formula, symmetry, case, method, remark, result
orthorhombic TiSi₂, Fddd, "Ge in solid solution, rich limits set by the pure elements or spontaneous vacancies, ignoring other compounds", r²SCAN, this method missed its lab check, "Q (V_Si mechanism, equilibrium, Ti-rich, from the most stable site) 2.08 eV; equilibrium activation energy Q for diffusion via Si vacancies in the Si-rich limit, measured from its lowest-energy site 2.87 eV"
the gas-phase dissociative ionization e⁻ + ZrF(NMe2) → Zr(NMe2)⁺ (rearranged) + F + 2 e⁻, -, -, r2SCAN-D4//ωB97X-D3(BJ), not checked against measurements; a ground state's spin is unsure, thermochemical threshold at 0 K 12.41 eV
Sr₅Ti₄O₁₃ (Ruddlesden-Popper), -, "(001) film clamped to the lattice of SrVO3, space group Ccce", DFT-LDA, not checked against measurements, "strain energy with respect to the stress-free structure 191.2 meV per formula unit; average in-plane stress σ_avg (> 0 for tension) -6.2 GPa; applied in-plane strain ε∥ (biaxial, tensile > 0) -1.86 %"
bare Cu(111), -, "reaction Hf(NMe2)4 → Hf(NMe2)3* + NMe2* (Hf(NMe2)4 = tetrakis(dimethylamido)hafnium) at a full inhibitor layer of acetic acid (bound by AcOH → C2H3O2* + ½ H2; 6.7 per nm²), less one molecule per cell,, 1.48 nm² cell, gas at 10 Pa", transition-state theory on rev-vdW-DF2//r2SCAN+rVV10, "not checked against measurements; the inhibitors move aside, over an unknown barrier; with estimated vibrations", "log10 of the first-order rate constant for reaction of the adsorbed species, in s⁻¹, at 250 °C 1.5"
the reaction Ti(N(CH3)2)2Cl2* + Al* → Ti(N(CH3)2)2Cl* + AlCl* on Al-terminated Al3Ti(110), -, -, harmonic transition-state theory on rev-vdW-DF2, "this method missed its lab check on barriers; a lower path, on which other bonds change too, may exist", "log₁₀(k1/s⁻¹), forward step, per site with θ = 1 for each adsorbed reactant, T = 200 °C 3.0; log₁₀(k1/s⁻¹), forward step, per site with θ = 1 for each adsorbed reactant, T = 300 °C 4.8; log₁₀(k1/s⁻¹), forward step, per site with θ = 1 for each adsorbed reactant, T = 400 °C 6.1; log10 of the backward rate constant in site⁻¹ s⁻¹ at 300 °C and unit coverages 1.6"
α-cristobalite SiO₂ (101) with silanol number αOH = 4.9 nm⁻² (single silanols), -, "adsorbed product of the step O-H* + SiH(NMe2)3 → O-SiH(NMe2)2* + HNMe2, coverage 0.61 per nm²", r2SCAN on r2SCAN+rVV10 geometries, the product may have lower forms, "vacuum level (VL) shift due to the adsorbate, referenced to the adsorbate-free surface -0.60 eV"
cubic Rh, Fm3̄m, Ti(Rh) center, GGA-PBEsol, this method missed its lab check, isotropic elastic dipole (positive for lattice expansion) 1.9 eV
amorphous phase of In-Ga-Zn-O with 5:1:3 cation stoichiometry, -, "Zn atom (bonded to 4 O; to 5 O without the defect; 3.99 Å from the defect) at an O vacancy (charge 0; the missing O was bonded to 2 In, 1 Ga and 1 Zn; nearest metals Ga at 1.7 Å, Zn at 1.7 Å, In at 2.5 Å, In at 3.0 Å and Ga at 3.5 Å)", LAK on r2SCAN geometries, such values missed their lab check; a learned potential made the glass, ⁶⁷Zn C_Q 19.0 MHz
gas-phase dissociation IrCp(OH2)⁻ (in loosely held pieces) → Ir(OH2) + Cp⁻, -, -, ωB97M-V//ωB97X-D3(BJ), "not checked against measurements; includes a large, rough spin-orbit shift; a ground state's spin is unsure", E_diss at 0 K 2.30 eV
interstitial C at the coincidence interface of C54 TiSi2(001) with Ru(0001), -, "one solute atom per 0.79 nm², matched at 1:3 surface cells, rotated by 29.9°, Ru strained by 2% and 1.4%, with a the shortest axis and c the longest", GGA-PBEsol, "not checked against measurements; an idealized interface, with no sites tried inside the Ru", "E_seg,min (bulk interstitial reference in TiSi₂, negative = bound) -0.67 eV"
gas-phase reaction Si3H8 + H2O → SiH2(SiH3)(OH) + SiH4, -, -, transition-state theory on ωB97M(2)//PBE0-D3(BJ), not checked against measurements; the barrier from the reactants' complex may be much higher, log10 of the rate per molecule in s⁻¹ at a co-reactant partial pressure of 100 Pa and 200 °C -16.0; log10 of the rate per molecule in s⁻¹ at a co-reactant partial pressure of 100 Pa and 300 °C -12.7; log10 of the rate per molecule in s⁻¹ at a co-reactant partial pressure of 100 Pa and 400 °C -10.3
amorphous Ga-Zn-O with Ga:Zn = 1:5, -, "O atom (bonded to 1 Ga and 3 Zn at 1.83 to 2.06 Å), defect-free, quenched sample 2", r2SCAN with semicore states, such values missed their lab check; a learned potential made the glass, nuclear quadrupole coupling constant C_Q of ¹⁷O -2.75 MHz
an antiparallel bilayer of GaS midway between AbbA BaaB and AbbA CbbC stacking, -, "sites lettered from the bottom, anions in capitals", DFT-LDA, not checked against measurements, energy relative to AbbA BaaB stacking 14.08 meV per unit cell; spacing of the atomic planes bounding the van der Waals gap 3.158 angstrom
the reaction NbCp2* → Nb(Cp)* + (Cp)* on Si-terminated NbSi2(10-12), -, -, r2SCAN+rVV10//rev-vdW-DF2, the same calculation in rev-vdW-DF2 missed its lab check, activation barrier relative to the adsorbed reactant 0.23 eV
cyclo[C(CH2CH3)CH2CH2CH2CH] adsorbed on Ni-terminated δ-Ni2Si(100) (axes b < a < c), -, -, r2SCAN+rVV10//rev-vdW-DF2, the same calculation in rev-vdW-DF2 missed its lab check on binding energies, "G_ads (harmonic), 10 Pa, 200 °C -0.50 eV; G_ads (harmonic), 10 Pa, 300 °C -0.21 eV; G_ads (harmonic), 10 Pa, 400 °C 0.08 eV"
O in place of one Al atom in the top plane of the Al-terminated RuAl(100) surface, -, O relaxes off the site, rev-vdW-DF2, "metastable, as the impurity lies lower away from the site", signed vertical distance of O above the clean slab's top atoms 0.39 angstrom; O displacement from the ideal lattice site 1.52 angstrom; minimum O–Al interatomic distance 1.76 angstrom; minimum O–Ru interatomic distance 2.14 angstrom; O Bader charge -1.20 e; greatest distance moved by a host atom 0.27 angstrom